According to r2SCAN+rVV10 with HSE06 band edges, a KCl (100)/AuI (001) stack, lattice match 2 has a valence band step from AuI to KCl of -2.12 eV and a conduction band step from AuI to KCl of 2.37 eV.

According to r2SCAN+rVV10 with HSE06 band edges, an AlP (100)/AlNbO$_{4}$ (001) stack has a valence band step from AlNbO$_{4}$ to AlP of 3.61 eV and a conduction band step from AlNbO$_{4}$ to AlP of 0.761 eV.

According to r2SCAN+rVV10 with HSE06 band edges, Fm-3m NaF(100) on Fm-3m Rb2PtCl6(100) has a valence band step from Rb$_{2}$PtCl$_{6}$ to NaF of -2.21 eV and a conduction band step from Rb$_{2}$PtCl$_{6}$ to NaF of 3.61 eV.

According to r2SCAN+rVV10 with HSE06 band edges, a SrF$_{2}$ (110)/PbSe (100) stack has a valence band step from PbSe to SrF$_{2}$ of -5.04 eV and a conduction band step from PbSe to SrF$_{2}$ of 3.72 eV.

According to r2SCAN+rVV10 with HSE06 band edges, a cubic CdSe (100)/HgI$_{2}$ (001) stack has a valence band step from HgI$_{2}$ to CdSe of 0.991 eV and a conduction band step from HgI$_{2}$ to CdSe of 0.612 eV.

According to r2SCAN+rVV10 with HSE06 band edges, F-43m CdS(100) on P-3m1 Ag2BaS2(10-11) has a valence band step from Ag$_{2}$BaS$_{2}$ to CdS of -0.790 eV and a conduction band step from Ag$_{2}$BaS$_{2}$ to CdS of -0.667 eV.

At the r2SCAN+rVV10 with HSE06 band edges level, a MgO$_{2}$H$_{2}$ (0001)/BaMg$_{2}$Bi$_{2}$ (0001) stack, lattice match 2 shows a valence band step from BaMg$_{2}$Bi$_{2}$ to MgO$_{2}$H$_{2}$ of -4.60 eV and a conduction band step from BaMg$_{2}$Bi$_{2}$ to MgO$_{2}$H$_{2}$ of 1.37 eV.

At the r2SCAN+rVV10 with HSE06 band edges level, a KF (100)/K$_{2}$SO$_{4}$ (001) stack shows a valence band step from K$_{2}$SO$_{4}$ to KF of -1.21 eV and a conduction band step from K$_{2}$SO$_{4}$ to KF of -0.392 eV.